Computed values

crystal  symmetry  system  theory  remark  result
MnNaSi2O6  C2/c  -  BLYP  -  maximum atom-resolved spin moment 3.611 Bohr magnetons
P2WO8  P-3m1  2D form, 2 monolayers  optB86b-vdW  -  E_vac − E_VBM 9.86 eV
ordered CdAs1.25P0.75  P1  -  PBEsol  doubtful  hole effective mass (harmonic mean over directions) 0.586 mₑ
ZnRh2Mo  P4/mmm  -  LDA  without LO-TO splitting  maximum zone-center phonon frequency (no LO-TO splitting) 258 1/cm
Cu6TaTi2  P6/mmm  (11-20) face, 10.9 Å thick layer  HSE06  -  work function 4.83 eV
MoTiSe2Te2  P3m1  As_Se (next to 3 Ti), 1 in every 8 substituted  LDA  -  DOS within ~0.4 eV of EF 0.402 states/eV per atom
HgCu2GeTe2S2  Fmm2  -  HSE12  doubtful: it includes the strain energy of another functional's geometry  excess enthalpy over a mechanical mixture of I-42m Cu2HgGeS4 and I-42m Cu2HgGeTe4 47.72 meV atom⁻¹
Ta2RuNiSi2  R3m  -  optB86b-vdW  -  theoretical bandgap 0.71 eV
TlLaNa2I6  R3  V_Na× (site 2 of 2), 30-atom simulation cell  MS0  -  net spin magnetisation per cell 1.012 Bohr magnetons; maximum atom-resolved spin moment 0.193 Bohr magnetons
CrTaP  P31m  -  r²SCAN+rVV10  doubtful: the cells may be in different spin or electronic states, so their differences needn't come from the stated change  maximum atom-resolved spin moment 0.000 Bohr magnetons
Ni2Co2GeSi3  Pm  V_Si× (next to 4 Co, 2 Ni and 2 Si), 32-atom simulation cell  r²SCAN+rVV10+SOC  -  DOS within ~0.4 eV of EF 0.403 states/eV per atom
Al3InZn4Sr2  C222  Ga_Zn (site 2 of 3), 1 in every 12 substituted  mBEEF  -  DOS within ~0.4 eV of EF 0.343 states/eV per atom
PuNiC2  Amm2  (010) surface, 6.8 Å film  rVV10  -  work function 3.90 eV
Al5NiPt2Ru2  P4/mmm  (110) face, 8.6 Å thick layer  PBEsol+DMFT  -  max. long-lived d moment (PM state) 0.095 Bohr magnetons; max. instantaneous d moment 1.413 Bohr magnetons; quasiparticle mass renormalization 1.119
Ru2Ta16C9  C2/m  intermediate pair  PBEsol  -  DOS within ~0.4 eV of EF 0.383 states/eV per atom
IrMn2Hf3  P4/mmm  Cr_Mn, 1 in every 8 substituted  r2SCAN  -  substitution energy 0.11 eV